Computed values

- bare C54-TiSi₂(001) surface relative to amorphous SiO₂ (OH density 4.1 nm⁻²), initial uptake of Hf(NO3)4 with no inhibitor, partial pressure of the precursor: 10 Pa: transition-state theory on r²SCAN+rVV10 (no better than guessing on published processes) (remark: this method missed its lab check on sticking probabilities; first steps on ideal surfaces, not a film's selectivity; one patch of a glass that a learned potential made; the slab has a lower form; this approach missed its lab check on selectivity; uptake on TiSi2(001) may be too high) log10 of the uptake rate ratio, TiSi₂(001) versus SiO₂, 250 °C 2.6, log10 of the uptake rate ratio, TiSi₂(001) versus SiO₂, 350 °C 3.2